Calculated properties

Calculations on LiO3(010) surface (space group No. 44) (5.0 Å thick) with DFT-HSE06 (remark: doubtful: it includes the strain energy of another functional's geometry) yield a surface energy γ of 0.35 J m-2.

With r2SCAN+D3(BJ)-ATM, we obtain for a neutral O interstitial in Hf7TiC8 (space group P4/mmm) (32-atom cell) (remark: doubtful: the average over energy may be far from the value at the Fermi level itself, and can even change the other way) an electronic DOS in a window of about ±0.4 eV centered on the Fermi energy of 0.115 states/eV per atom.

With DFT-r2SCAN, we obtain for a neutral Sc antisite on the Al site (Sc_Al) in ScGaAlN3 (space group No. 36) (24-atom simulation cell) a mean outward relaxation of the nearest neighbours around the defect of 0.141 Å and a maximum host-atom displacement of 0.197 Å.

Calculations on HfNiCuIn (space group No. 164) with DFT-r2SCAN yield a unit-cell parameter a of 4.313 Å and a lattice parameter c of 7.969 Å.

Calculations on a neutral Xe interstitial defect (Xe_i) in EuNiGe3 (space group No. 107) (25-atom simulation cell) with optPBE-vdW yield an electronic DOS in a window of about ±0.4 eV centered on the Fermi energy of 0.924 states/eV per atom, a near-EF spin polarization of 61.48 %, a total spin magnetic moment of the cell of 33.52 μ_B and a maximum spin magnetic moment on a single atom of 6.501 μ_B.

With rev-vdW-DF2, we obtain for In substituting for Si (In_Si) in Mo6GaSi (space group No. 200) (1 out of 4) an electronic DOS in a window of about ±0.4 eV centered on the Fermi energy of 0.491 states/eV per atom.

With DFT-PBEsol, we obtain for Ag4Cu(001) surface (space group No. 15) (9.2 Å thick) an electronic DOS in a window of about ±0.2 eV centered on the Fermi energy of 0.314 states/eV per atom.

Calculations on Nb2C (space group No. 164) with rVV10 yield an electronic DOS in a window of about ±0.4 eV centered on the Fermi energy of 0.522 states/eV per atom.